{"compound": "B1 Mg3 N3", "space_group": "P4/mmm, tetragonal", "system": "+1% axial strain in the [001] direction", "method": "HSE06 hybrid DFT", "theoretical smallest direct gap [eV]": 1.614}